perturbation theory (r2SCAN) gives AgCl4Cs (C2/c) an optical dielectric constant (AMSET input) of 4.2.
perturbation theory (r2SCAN) predicts that barium metavanadate (BaV2O6) (Pbcn) has an optical dielectric constant (AMSET input) of 4.7.